| crystal | functional | C-O bond length in the transition state (breaking bond) [Å] | imaginary frequency of the transition state (magnitude, rigid slab) [1/cm] | net charge on the adsorbate at the saddle point (Bader partitioning) [e] | zero-point vibrational energy correction to the forward reaction barrier [eV] |
|---|---|---|---|---|---|
| the reaction CH2OH* → CH2* + OH* on Ru(0001) | rev-vdW-DF2 | 2.08 | 358 | -0.57 | -0.12 |